At the r2SCAN level, Mo4N3 in P63/mmc shows a volume of 11 Å³ per atom.
At the HSE06 level, CuMn2V3(PO4)6 in P1 shows a volume of 12 Å³ per atom.
At the r2SCAN level, Zr4PbC3 in R-3m shows a volume of 16 Å³ per atom.
At the r2SCAN+U level, orthorhombic CaVO3 in Pnma shows a volume of 11 Å³ per atom.